1. Sr$_{2}$AuSn$_{3}$ [Cm, monoclinic]: DFT (r2SCAN) avg. Im ε$_{inter}$ for λ from 800 to 2500 nm 35
2. Sc$_{6}$As$_{2}$Te$_{3}$S [C2/m, monoclinic]: DFT (r2SCAN) average Bader volume of Sc 11.8 Å^3, average Bader volume of As 30.8 Å^3, average Bader volume of Te 36.6 Å^3, average Bader volume of S 26.7 Å^3
3. Rh$_{2}$Zn$_{3}$Ga$_{2}$ [C2/m, monoclinic]: DFT (r2SCAN) main component V$_{zz}$ of the EFG tensor at Rh -3.31 ×10²¹ V/m², rhodium electric field gradient (EFG) asymmetry parameter 0.82, main component V$_{zz}$ of the EFG tensor at Ga -3.52 ×10²¹ V/m², gallium electric field gradient (EFG) asymmetry parameter 0.99, magnitude of the Ga quadrupole coupling constant 14.6 MHz, highest Ga NQR frequency 8.38 MHz
4. Ti$_{5}$Pd$_{4}$In [Pmmm, orthorhombic]: DFT (r2SCAN) plasma frequency ω$_{p}$ 3.62 eV, root-mean-square Fermi velocity 3.22 ×10⁵ m/s, ρλ 13.0 ×10⁻¹⁶ Ω m², minimum plasma frequency 2.71 eV, largest intraband plasma frequency 4.38 eV, figure of merit ρλ along the optimal transport axis 9.14 ×10⁻¹⁶ Ω m²
5. Mn$_{2}$HfF$_{8}$ [C2/m, monoclinic]: r2SCAN+U electron effective mass m$_{e}$* at 18° from c 0.62 m_0, electron mass parallel to the b-axis 0.63 m_0, effective mass of electrons at an angle of 18° to the normal of the (100) plane 0.64 m_0
6. Sc2Pt2Ga3Ge [Cm]: DFT (r2SCAN) number of 3d electrons per scandium atom in filled states 1.8, DOS-weighted average of E − E$_{F}$ over occupied Sc 3d states -2.38 eV, number of 5d electrons per platinum atom in filled states 8.9, DOS-weighted average of E − E$_{F}$ over occupied Pt 5d states -4.25 eV, number of 4s electrons per gallium atom in filled states 1.1, DOS-weighted average of E − E$_{F}$ over occupied Ga 4s states -7.36 eV
7. CrICl2 [C2/m]: r2SCAN+U+rVV10 mean Cr spin magnetic moment including the spin polarization it induces 3 μB
8. VWAs$_{4}$ [Cm, monoclinic]: DFT (r2SCAN) C$_{11}$ 308 GPa, C$_{12}$ 67.4 GPa, C$_{13}$ 64.3 GPa, C$_{22}$ 232 GPa, C$_{23}$ 96.3 GPa, C$_{33}$ 256 GPa
9. double perovskite Cs2NaBiBr6: r2SCAN shifted to the HSE06 gap + spin-orbit coupling zero-frequency electronic refractive index 1.95, optical dielectric constant 3.80, n at 589 nm 2.06, Abbe's number 10, direct optical absorption onset E$_{onset}$ at 1 μm⁻¹ 3.37 eV, computed E$_{onset}$ − E$_{g}$ 0.27 eV
10. Ti2CuAl [P4/mmm]: DFT (r2SCAN) ε$_{1}$ at 633 nm 0.86, ε$_{2}$ at 633 nm 15
11. CsBaCoF$_{6}$ [Imma, orthorhombic]: r2SCAN+U mean atoms-in-molecules (AIM) charge on Cs 0.94 e, mean atoms-in-molecules (AIM) charge on Ba 1.73 e, mean atoms-in-molecules (AIM) charge on Co 1.98 e, mean atoms-in-molecules (AIM) charge on F -0.77 e
12. Li$_{3}$AtBr$_{2}$ [Cc, monoclinic]: r2SCAN+rVV10 minimum lithium–bromine bond distance d$_{min}$ 2.51 Å, minimum lithium–astatine bond distance d$_{min}$ 2.81 Å
13. Tl$_{3}$CaCd$_{2}$F$_{9}$ [P$\bar{3}$m1, trigonal]: DFT (r2SCAN) number of 2p electrons per fluorine atom in filled states 5.7, occupied F 2p band centre relative to the VBM -1.71 eV
14. full-Heusler Co$_{2}$HfSi: DFT (r2SCAN) bare Drude plasma energy 3.20 eV, lowest plasmon energy 19.68 eV, solar absorptance of an opaque sample 57 %, daylight transmittance of a 10 nm film 24 %, avg. Im ε$_{inter}$ for λ from 800 to 2500 nm 7.9
15. AcSiS$_{3}$ [P2$_{1}$/c, monoclinic]: r2SCAN+rVV10 minimum silicon–sulfur bond distance d$_{min}$ 2.11 Å, minimum actinium–sulfur bond distance d$_{min}$ 3.03 Å
16. La$_{2}$Pd$_{3}$P [Fmmm, orthorhombic]: DFT (r2SCAN) number of 3p electrons per phosphorus atom in filled states 3.7, DOS-weighted average of E − E$_{F}$ over occupied P 3p states -3.30 eV